Calculated properties

| Formula | Space group | Method | Shear modulus (Hill average) [GPa] | Young's modulus (Hill average) [GPa] | Elastic constant C11 [GPa] | Elastic constant C12 [GPa] | Elastic constant C13 [GPa] | Elastic constant C33 [GPa] |
|---|---|---|---|---|---|---|---|---|
| Ni5PtFe6 | P4/mmm | EAM (force field) | 45.12 | 122.3 | 243.8 | 63.01 | 135.1 | 140.1 |